Crystal	Case	Method	Remark	E_vac − E_VBM [eV]
AgInI2	two-dimensional crystal, uniaxial Δa/a0 = -1.6%, with a the shortest lattice vector	LAK	-	5.64
ordered In0.5Ga0.5S	two-dimensional crystal, in the InGaSe2 lattice	DFT (PBEsol)	doubtful	6.21